We ran PBEsol+DMFT on a (001) film of YFe4Sn6 (about 9 Å thick (on the ordered crystal's own axes), with Ge for the outermost Sn) and found that its largest screened d-shell local moment in the paramagnetic phase is 1.215 μB, its max. d-shell μ_inst is 2.055 μB and its quasiparticle mass renormalization is 2.951.
We ran PBEsol+DMFT on Mn3FeSn2F12 (space group C2) and found that its largest screened d-shell local moment in the paramagnetic phase is 4.913 μB and its max. d-shell μ_inst is 4.921 μB.
We ran PBEsol+DMFT on W_Ir in Cu3Au-type VIr3 (site fraction 1/24) and found that its largest screened d-shell local moment in the paramagnetic phase is 0.153 μB and its max. d-shell μ_inst is 1.819 μB.
We ran PBEsol+DMFT on WRu2Al (space group P4/mmm) and found that its largest screened d-shell local moment in the paramagnetic phase is 0.050 μB, its max. d-shell μ_inst is 1.462 μB and its quasiparticle mass renormalization is 1.073.
When Pt_As^0 (site 3 of 3) in La2MnPt3As4 (space group P-4m2) (calculated in a cell of 30 atoms) is calculated with PBEsol+DMFT (remark: not the ground state), the largest screened d-shell local moment in the paramagnetic phase is 3.603 μB and the max. d-shell μ_inst is 3.737 μB.
We ran PBEsol+DMFT on Ru_Li^0 in LiCa2RuO6 (space group P21/c) (calculated in a cell of 40 atoms) and found that its largest screened d-shell local moment in the paramagnetic phase is 2.307 μB and its max. d-shell μ_inst is 2.643 μB.
We ran PBEsol+DMFT on N_O (site 8 of 8) in HfNbTi2O8 (space group Pmm2) (site fraction 1/16) and found that its largest screened d-shell local moment in the paramagnetic phase is 0.094 μB and its max. d-shell μ_inst is 1.360 μB.
When Sc2HfNbGe2 (space group P-4m2) is calculated with PBEsol+DMFT, the largest screened d-shell local moment in the paramagnetic phase is 0.130 μB, the max. d-shell μ_inst is 1.733 μB and the quasiparticle mass renormalization is 1.032.
We ran PBEsol+DMFT on the Ta2VFe (110) surface (space group P4/mmm) (film thickness 6.5 Å) and found that its largest screened d-shell local moment in the paramagnetic phase is 1.078 μB, its max. d-shell μ_inst is 2.148 μB and its quasiparticle mass renormalization is 1.619.
We ran PBEsol+DMFT on the MnFeS3 (110) surface (space group P21/m) (film thickness 11.2 Å) and found that its largest screened d-shell local moment in the paramagnetic phase is 3.534 μB and its max. d-shell μ_inst is 3.708 μB.
When Mg3Ir2RhGa3 (space group P-62m) is calculated with PBEsol+DMFT, the largest screened d-shell local moment in the paramagnetic phase is 0.040 μB, the max. d-shell μ_inst is 1.104 μB and the quasiparticle mass renormalization is 1.015.
We ran PBEsol+DMFT on Cr substituting for Al in NiAl2O4 (space group I41/amd) (1 in 8) and found that its largest screened d-shell local moment in the paramagnetic phase is 2.954 μB and its max. d-shell μ_inst is 3.108 μB.
When Ge_Al (12-fold site) in Mn3CoAl4 (space group P4/mmm) (site fraction 1/16) is calculated with PBEsol+DMFT, the largest screened d-shell local moment in the paramagnetic phase is 2.619 μB and the max. d-shell μ_inst is 3.008 μB.
We ran PBEsol+DMFT on LiScTi2O6 (space group Pmc21) and found that its largest screened d-shell local moment in the paramagnetic phase is 0.000 μB and its max. d-shell μ_inst is 1.171 μB.
We ran PBEsol+DMFT on Mg3VRh4 (space group P4/mmm) and found that its largest screened d-shell local moment in the paramagnetic phase is 0.532 μB, its max. d-shell μ_inst is 1.921 μB and its quasiparticle mass renormalization is 1.313.
When Ga_Ni (site 6 of 6) in FeCoNi3 (space group P3m1) (Ga doping level: 16.7%) is calculated with PBEsol+DMFT, the largest screened d-shell local moment in the paramagnetic phase is 1.959 μB and the max. d-shell μ_inst is 2.453 μB.
We ran PBEsol+DMFT on Va_Fe^0 in MoFeIr6 (space group P4/mmm) (calculated in a cell of 32 atoms) (remark: not the ground state) and found that its largest screened d-shell local moment in the paramagnetic phase is 2.121 μB and its max. d-shell μ_inst is 2.565 μB.
When the FeAl6Ge2 (10-10) surface (space group P-62m) (film thickness 5.8 Å) is calculated with PBEsol+DMFT, the largest screened d-shell local moment in the paramagnetic phase is 0.322 μB, the max. d-shell μ_inst is 1.669 μB and the quasiparticle mass renormalization is 1.211.
We ran PBEsol+DMFT on Cr_Mn in Zr2VMnGe2 (space group P-4m2) (site fraction 1/4) and found that its largest screened d-shell local moment in the paramagnetic phase is 2.384 μB and its max. d-shell μ_inst is 2.930 μB.
We ran PBEsol+DMFT on PrTiGe (space group P4/nmm) and found that its largest screened d-shell local moment in the paramagnetic phase is 0.356 μB, its max. d-shell μ_inst is 1.653 μB and its quasiparticle mass renormalization is 1.215.
We ran PBEsol+DMFT on Va_Sr^0 in NaSrRu2O6 (space group Pmc21) (calculated in a cell of 40 atoms) and found that its largest screened d-shell local moment in the paramagnetic phase is 1.600 μB and its max. d-shell μ_inst is 2.174 μB.
When TaNiSi (space group R-3m) is calculated with PBEsol+DMFT, the largest screened d-shell local moment in the paramagnetic phase is 0.012 μB, the max. d-shell μ_inst is 1.024 μB and the quasiparticle mass renormalization is 1.043.
We ran PBEsol+DMFT on NiCu3Ru5 (space group Imm2) and found that its largest screened d-shell local moment in the paramagnetic phase is 0.200 μB, its max. d-shell μ_inst is 1.591 μB and its quasiparticle mass renormalization is 1.305.
When Rh2In2Sn (space group P-3m1) is calculated with PBEsol+DMFT, the largest screened d-shell local moment in the paramagnetic phase is 0.000 μB, the max. d-shell μ_inst is 1.131 μB and the quasiparticle mass renormalization is 1.076.
We ran PBEsol+DMFT on Pd7Au (space group Fm-3m) and found that its largest screened d-shell local moment in the paramagnetic phase is 0.134 μB and its max. d-shell μ_inst is 0.731 μB.
We ran PBEsol+DMFT on I_S (site 2 of 3) in V5S8 (space group C2/m) (site fraction 1/16) and found that its largest screened d-shell local moment in the paramagnetic phase is 2.190 μB and its max. d-shell μ_inst is 2.553 μB.
We ran PBEsol+DMFT on Bi_Ti (site 2 of 3) in Ti2CrN3 (space group C2/m) (Bi doping level: 25%) and found that its largest screened d-shell local moment in the paramagnetic phase is 2.852 μB and its max. d-shell μ_inst is 3.111 μB.
We ran PBEsol+DMFT on V2P (space group Pnma) and found that its largest screened d-shell local moment in the paramagnetic phase is 0.223 μB and its max. d-shell μ_inst is 1.870 μB.
We ran PBEsol+DMFT on Ag_Ca in CaFeO2Cl (space group C2/m) (site fraction 1/6) (remark: not the ground state) and found that its largest screened d-shell local moment in the paramagnetic phase is 4.680 μB and its max. d-shell μ_inst is 4.709 μB.
When Ti2Pt2In (space group P4/mbm) is calculated with PBEsol+DMFT, the largest screened d-shell local moment in the paramagnetic phase is 0.146 μB, the max. d-shell μ_inst is 1.593 μB and the quasiparticle mass renormalization is 1.151.
When Zr8Cu2GaPd (space group P422) is calculated with PBEsol+DMFT, the largest screened d-shell local moment in the paramagnetic phase is 0.009 μB, the max. d-shell μ_inst is 0.800 μB and the quasiparticle mass renormalization is 1.001.
We ran PBEsol+DMFT on a neutral Ta interstitial in VMo2TaS8 (space group P-6m2) (36-atom cell) and found that its largest screened d-shell local moment in the paramagnetic phase is 0.566 μB and its max. d-shell μ_inst is 1.843 μB.